| crystal | symmetry | functional | remark | magnetic moment [μB per atom] |
|---|---|---|---|---|
| SrCoMnN₂ | No. 59 | DFT-r2SCAN | the magnetic order is undecided | 0.5 |
| AgMgCdInTe₄ | No. 82 | r2SCAN+rVV10 | - | 0.0 |
| As₂Te₃ | No. 199 | DFT-r2SCAN | - | 0.0 |
| LuB₃O₆ | No. 72 | DFT-r2SCAN | - | 0.0 |